Simulation summary

formula & symmetry & method & remark & result \\
\hline
La$_{8}$Zn$_{2}$Al & C2/m, monoclinic & DFT (r2SCAN) & - & interband ε$_{2}$ at 0.5 eV 96; interband ε$_{2}$ at 0.75 eV 69; interband ε$_{2}$ at 1 eV 53; interband ε$_{2}$ at 1.25 eV 43; interband ε$_{2}$ at 1.5 eV 34; interband ε$_{2}$ at 2 eV 24 \\
Tb$_{2}$MgPd$_{2}$ & P4/mbm, tetragonal & DFT (r2SCAN) & - & plasma frequency ω$_{p}$ 3.81 eV; rms electron group velocity at E$_{F}$ 4.14 ×10⁵ m/s; interconnect figure of merit ρλ 15.6 ×10⁻¹⁶ Ω m²; minimum plasma frequency 3.29 eV; largest principal plasma frequency 4.04 eV; best-axis ρλ 15.3 ×10⁻¹⁶ Ω m² \\
CoPd$_{4}$Ag & P4/mmm, tetragonal & DFT (r2SCAN) & - & mean Bader atomic volume of cobalt 10.7 Å3; mean Bader atomic volume of palladium 15.6 Å3; mean Bader atomic volume of silver 15.3 Å3 \\
AgRuF$_{7}$ & P2$_{1}$/c, monoclinic & DFT (r2SCAN) & - & elastic constant C$_{46}$ 1.4 GPa \\
Sc$_{2}$RuZn$_{4}$ & P4/nmm, tetragonal & DFT (r2SCAN) & - & Sc–Ru nearest-neighbor distance 2.46 angstrom; shortest Zn–Zn bond length 2.52 angstrom; Sc–Zn nearest-neighbor distance 2.79 angstrom \\
Sc3Pt2Au3 & P-62m & DFT (r2SCAN) & - & volume-normalized absorption cross section of a small nanosphere in water (400–700 nm) 19 μm²/μm³; volume-normalized absorption cross section of a small nanosphere in water (700–1350 nm) 6.3 μm²/μm³ \\
MgFePd$_{2}$ & P4/mmm, tetragonal & DFT (r2SCAN) & - & D(E$_{F}$) 0.54 per eV per atom \\
MgV$_{2}$O$_{6}$ (magnesium metavanadate) & C2/m, monoclinic & DFT (r2SCAN) & - & energy separation ΔE to the next valence band 0.33 eV \\
Mg$_{3}$PdGa$_{3}$ & C2/m, monoclinic & DFT (r2SCAN) & - & spectral width of the indefinite-permittivity range 0.00 eV; average interband ε₂ between 800 and 2500 nm 51 \\
C$_{12}$H$_{13}$NO$_{5}$ & P-1, triclinic & r2SCAN+rVV10 & - & ΔH$_{f}$ -0.39 eV per atom \\
C$_{11}$H$_{18}$O$_{3}$S$_{2}$ & C2, monoclinic & r2SCAN+rVV10 & - & hole mass 9° off the bc-plane normal 11 m₀; effective mass of holes in the plane normal to that direction 22 m₀ \\
GeSi & Pmma, orthorhombic & DFT (r2SCAN) & - & a-axis hole effective mass 0.13 m₀; m$_{h}$* along c 0.28 m₀; b-axis hole effective mass 0.72 m₀ \\
YbCu$_{2}$Ge$_{2}$ & I4/mmm, tetragonal & DFT (r2SCAN) & - & mean Bader atomic volume of ytterbium 16.0 Å3; mean Bader atomic volume of copper 14.2 Å3; mean Bader atomic volume of germanium 19.6 Å3 \\
ScTiRh2 & P4/mmm & DFT (r2SCAN) & - & spectral width of the indefinite-permittivity range 0.00 eV; average interband ε₂ between 800 and 2500 nm 30 \\
CaY2Pd & P4/mmm & DFT (r2SCAN) & - & net magnetization 0.00 μB/atom \\
C14H16ClNO2 & P21 & r2SCAN+rVV10 & - & V$_{zz}$ at the N nucleus -8.19 ×10²¹ V/m²; EFG asymmetry parameter η at the N site 0.05; modulus of the nitrogen nuclear quadrupole coupling e²Qq/h 4.05 MHz; highest zero-field quadrupole resonance frequency of the N nuclei 3.08 MHz; V$_{zz}$ at the Cl nucleus 34.3 ×10²¹ V/m²; EFG asymmetry parameter η at the Cl site 0.14 \\
FeNi2Cu & Pmmm & DFT (r2SCAN) & - & D(E$_{F}$) 0.52 per eV per atom \\
C$_{14}$H$_{15}$NO$_{3}$ & P2$_{1}$, monoclinic & r2SCAN + spin-orbit coupling & - & spin splitting of the valence band 0.00 meV; magnitude of the conduction-band spin splitting 0.00 meV \\
EuPt$_{2}$ & Fd-3m, cubic & DFT (r2SCAN) & metallic, and in good metals electrons carry most of the heat & electronic thermal conductivity at 300 K from the Wiedemann–Franz law (PBEsol) 32 W/mK; K/G 2.34; longitudinal wave speed c$_{L}$ 3.85 km s⁻¹; shear-wave speed c$_{s}$ 2.01 km s⁻¹; average sound velocity 2.24 km s⁻¹; Debye temperature (Θ$_{D}$) 249 K; minimal lattice thermal conductivity (k$_{min}$) 0.61 W/mK \\
ZnCr2O7 & P21 & DFT (r2SCAN) & elastically unstable & volumetric mass density 2.87 g/cm^3 \\
RbCuZrTeSe$_{2}$ & Cmcm, orthorhombic & r2SCAN+rVV10 & - & N(E$_{F}$) including spin-orbit coupling 0.04 per eV per atom \\
Nb$_{7}$Fe$_{6}$B$_{8}$ & P6/m, hexagonal & DFT (r2SCAN) & - & plasma frequency ω$_{p}$ 1.46 eV; rms electron group velocity at E$_{F}$ 1.76 ×10⁵ m/s; interconnect figure of merit ρλ 45.3 ×10⁻¹⁶ Ω m²; minimum plasma frequency 1.26 eV; largest principal plasma frequency 1.80 eV; best-axis ρλ 33.4 ×10⁻¹⁶ Ω m² \\
LiSrPuCl$_{6}$ & P-31c, trigonal & r2SCAN+U & - & energy above the hull (EAH) 36 meV per atom; volumetric mass density 3.61 g/cm^3 \\
Rb$_{2}$OsBr$_{6}$ & I4/mmm, tetragonal & r2SCAN+rVV10 shifted to the HSE06 gap & - & index of refraction at 589 nm for light polarized perpendicular to the c-axis 2.21; index of refraction along c at a wavelength of 589 nm 2.46 \\